We ran HSE06 on Nb$_{3}$Co$_{2}$In$_{3}$ (P$\bar{6}$2m) and found that its magnetization M is 0.30 μB per atom.

We ran HSE12s on VZr$_{2}$Se$_{6}$ (P$\bar{3}$1m) (remark: doubtful: the run may have ended in a false, metastable or unconverged electronic or spin state) and found that its magnetization M is 0.18 μB per atom.

We ran PBEsol+SOC on Sc$_{3}$CoIn$_{2}$ (P4/mmm) (+2.4% biaxial strain in the (110) plane) and found that its magnetization M is 0.05 μB per atom.

We ran PBEsol on Mn2FePb (P4/mmm) and found that its magnetization M is 1.98 μB per atom.